Calculated properties

Compound, System, Method, Remark, Smallest-magnitude principal value of the ⁶⁹Ga hyperfine tensor [MHz], ⁶⁹Ga A-tensor eigenvalue of intermediate magnitude [MHz], Largest-magnitude principal value of the ⁶⁹Ga hyperfine tensor [MHz]
wurtzite gallium nitride, "O_N–v_Ga, charge -1, spin 1/2, about C1 symmetry, nucleus: Ga with 4 N at 1.95 to 1.96 Å, 3.49 Å from the atom with the most spin", HSE06, the isotropic part lacks core polarization, -6.38, -7.61, -7.96